Formula	Space group	Case	Functional	Remark	Result
CZr	Fm-3m	Fe in solid solution, chemical-potential range limited by precipitation of the pure elements or by vacancies forming spontaneously, without other compounds as competing phases	r²SCAN	this method missed its lab check	equilibrium activation energy of diffusion by C vacancies, from its most stable site (Zr-rich) 2.21 eV; equilibrium activation energy of diffusion by C vacancies, from its most stable site (C-rich) 5.60 eV
HF + Zn(OH)(SH)(H<sub>2</sub>O)<sub>2</sub> → H<sub>2</sub>S + ZnF(OH)(H<sub>2</sub>O)<sub>2</sub> (in water)	-	1 molar in pure water, molecules treated as undissociated, explicit solvent omitted	PBE0-D3(BJ)/SMD//B3LYP-D4	checked against only a few measurements; the continuum hydrates HF too weakly	Gibbs energy of reaction at 25 °C 2.8 kJ/mol
α-cristobalite SiO<sub>2</sub>(101) terminated by 4.9 non-geminal single silanol groups per nm²	-	reaction CoCp(CO)2 → Co(C5H5)(CO)* + CO (neutral ligand's displacement), cell cross-section 1.63 nm² parallel to the surface	transition-state theory on ωB97M-V//r2SCAN+rVV10	not checked against measurements	log10 of the rate of crossing the barrier in s⁻¹ (from the gas at 1 Torr, per free site, 100 °C) -12.5; log10 of the rate of crossing the barrier in s⁻¹ (from the gas at 1 Torr, per free site, 200 °C) -9.7; log10 of the rate of crossing the barrier in s⁻¹ (from the gas at 1 Torr, per free site, 300 °C) -7.8; log10 of the rate of crossing the barrier in s⁻¹ (from the gas at 1 Torr, per free site, 400 °C) -6.5; log10 of the rate constant of crossing the barrier in s⁻¹ (from the adsorbed state, 100 °C) -9.0; log10 of the rate constant of crossing the barrier in s⁻¹ (from the adsorbed state, 200 °C) -4.2
an N vacancy near the interface of HfO2 on GaN(0001)	-	3.5 Å into the GaN from interface 2, the N face, (000-1), of GaN against HfO2, at a site bonded to 4 Ga	HSE06	one site in one model; one charge is only metastable; this method missed its lab check; includes rebonding	vertical level above valence band of GaN (charge +1 to 0) 3.91 eV; relaxation energy after the vertical transition (charge +1 to 0) 0.64 eV; vertical level above valence band of GaN (charge 0 to +1) 2.28 eV; relaxation energy after the vertical transition (charge 0 to +1) 0.99 eV; mass-weighted displacement ΔQ between the charge states (+1/0) 9.0 amu^½ Å
CaF2	Fm-3m	Ta migration by the interstitial mechanism, path: the lowest for long-range travel, charge +2	PBEsol	not checked against measurements	migration barrier 2.93 eV; migration volume (positive if pressure raises the barrier) 13.1 Å³
fluorinated silicate glass (SiOF) containing 7 at.% F (Si<sub>36</sub>F<sub>8</sub>O<sub>68</sub> cell)	-	reaction Si-O + H2S → Si-SH + H-O of one molecule with one Si-O bond, at one 1.59 Å bond picked as typical, with the attacked Si bonded to 1 F and 3 O, and the leaving O to 2 Si at an angle of 153° to the bond, in the product	r2SCAN+rVV10	the glass is a bond-switching model; the attacked bond doesn't fully break	Bader charge of the attacked Si 3.15 e; Bader charge of the leaving O -1.52 e; Bader charge of the molecule's S -0.63 e; Bader charge of the transferred H 0.69 e
monoclinic HfO<sub>2</sub>	P2<sub>1</sub>/c	tungsten incorporated on the hafnium sublattice next to hydrogen in an interstitial position, charge +1, spin 1, about C1 symmetry, nucleus: Hf with 7 O at 2.04 to 2.25 Å, 3.36 Å from the atom with the most spin, the higher in isotropic coupling's size of 2 such	PBEsol on HSE06 geometries	hardly checked against measurements for such a metal; the isotropic part lacks core polarization	isotropic ¹⁷⁷Hf hyperfine coupling a 11.9 MHz; axial ¹⁷⁷Hf hyperfine coupling b (A∥ = a + 2b) 0.39 MHz
amorphous In-Zn oxide (In:Zn = 5:1)	-	O atom (bonded to 3 In and 1 Zn at 2.01 to 2.31 Å), defect-free, quenched sample 3	r2SCAN with semicore states	such values missed their lab check; a learned potential made the glass	quadrupole coupling C_Q of ¹⁷O -1.76 MHz
hydroxylated α-Al2O3(0001), with 15.3 bridging OH per nm²	-	band of the antisymmetric Al-O stretch of OH bonded to three Al (mixed with the skeletal bend at Al bonded to six O; one mode per cell) at the reacting site after the step O-SiMe3* + AlMe3 → O-AlMe2* + SiMe4 (earlier: SiMe3(NMe2) binds at O-H and loses NMe2 as HNMe2), 1.4 nm² cell	PBEsol	such values missed their lab check in r2SCAN+rVV10; the product may have lower forms; less sure, as it couples to atoms that were held	harmonic wavenumber 622 cm-1
IrO<sub>2</sub>	P4<sub>2</sub>/mnm	diffusion of interstitial carbon, resting state: C_O + kicked-out O	r2SCAN+rVV10 on rescaled r2SCAN geometries	not checked against measurements	migration barrier for diffusion in three dimensions (without zero-point energy) 1.88 eV; migration barrier for diffusion in three dimensions (with zero-point energy from r2SCAN) 1.85 eV
reaction Ir(hfac)(CO)2* → Ir(CO)2* + hfac* on Ir(111) precovered with 4.3 C2H5 per nm²	-	1.61 nm² cell, hfac: hexafluoroacetylacetonate	RPBE//rev-vdW-DF2	the barrier may be too high, as the path starts above the reactants' lowest state; the clean surface's value is doubtful	energy of the transition state less that on the clean surface, both relative to the gas 3.55 eV
ordered Hf<sub>0.5</sub>Zr<sub>0.5</sub>O<sub>2</sub>	Cmmm	rhodium incorporated on the hafnium sublattice	r²SCAN	-	distance from the Rh atom to its nearest neighbour, O (charge -3) 2.18 Å; displacement of the Rh atom from the lattice site (charge -3) 0.00 Å; distance from the Rh atom to its nearest neighbour, O (charge -5) 1.99 Å; displacement of the Rh atom from the lattice site (charge -5) 1.26 Å
aqueous conversion of [Cu(NO3)3(H2O)2]⁻ (square pyramidal, doublet, ligand bound by 3 O) to [Cu(NO3)3(H2O)]⁻ (octahedral, doublet, ligand bound by 5 O)	-	balanced by liquid water; ligand, in any protonation state: nitrate	LC-ωPBE-D3(BJ)/SMD//B3LYP-D4 with no outer waters	not checked against measurements	standard Gibbs energy change at 25 °C -3.3 kJ/mol
AlI3 adsorbed on Al-terminated γ-TiAl(110) precovered with 17.5 Al per nm²	-	1.37 nm² cell	rev-vdW-DF2	this method missed its lab check on clean surfaces	adsorption energy (negative if bound) -1.80 eV
near-interface oxygen vacancy in a-ZrO<sub>2</sub>/a-SiO<sub>2</sub>	-	layer: amorphous SiO<sub>2</sub>, distance from interface 2: 2.7 Å, bonded atoms: 2 Si	HSE06	one site in one model	net spin moment (charge state 0) 0.00 μB; shortest distance across the vacancy, Si-Si (charge state 0) 2.47 Å
amorphous In-Ga oxide (In:Ga = 1:5)	-	Ga atom (bonded to 4 O at 1.83 to 1.88 Å) (the higher in coupling of 2 such), defect-free, quenched sample 5	LAK on r2SCAN geometries	such values missed their lab check; a learned potential made the glass	quadrupole coupling C_Q of ⁷¹Ga -10.9 MHz